Calculated properties

We ran rev-vdW-DF2 on Sb_2 cluster on monolayer MoTe2 (most favorable adsorption geometry found, cluster unreacted with the surface) (remark: the same calculation in r2SCAN+rVV10 missed its lab check; a cluster changed between flat and heaped in this method) and found that its average adatom–adatom binding energy per atom of the cluster, isolated-adatom reference (positive = attractive) is 1.28 eV, its energy cost of splitting off one atom as an isolated adatom is 2.56 eV and its binding energy per atom relative to free atoms (positive = bound) is 1.85 eV.
We ran rev-vdW-DF2 on Ru(dmbd)(CO)3 adsorbed on Al-terminated RuAl(100) precovered with 1.9 CH3CH(CH2)CH3 per nm² (1.61 nm² cell, dmbd: 2,3-dimethylbutadiene) and found that its net Bader charge of the adsorbate is -1.96 e, its change in surface work function after adsorption is -0.15 eV and its ω_max of the adsorbate (harmonic) is 3112 cm^-1.
We ran r2SCAN on (10-10) cleavage with O occupying interstitial sites on the fracture plane in gallium(III) nitride (GaN) (space group P63mc) (wurtzite, 1.51 O atoms/nm² (1 per 4 primitive surface cells), charge-neutral supercell, cleaved across an interlayer spacing of 1.84 Å, both faces terminated by Ga and N) (remark: on a k-mesh that may miss the band edges) and found that its calculated Eg (rigid opening δ = 0.25 Å) is 1.72 eV, its calculated Eg (rigid opening δ = 0.45 Å) is 1.43 eV, its calculated Eg (rigid opening δ = 0.65 Å) is 1.20 eV, its calculated Eg (rigid opening δ = 0.9 Å) is 0.97 eV, its calculated Eg (rigid opening δ = 1.4 Å) is 0.68 eV and its calculated Eg (rigid opening δ = 2.2 Å) is 0.50 eV.
We ran DD-PBE0 on HSE06 geometries on C on N's site next to N on O's site in Si2N2O (space group Cmc21) (charge +1, spin 1/2, about C1 symmetry, nucleus: Si with 1 O at 1.62 Å and 3 N at 1.72 to 1.76 Å, 5.57 Å from the atom with the most spin) (remark: the isotropic part lacks core polarization) and found that its A_iso(²⁹Si) is -7.57 MHz and its anisotropic ²⁹Si hyperfine constant b (A∥ = a + 2b) is -0.87 MHz.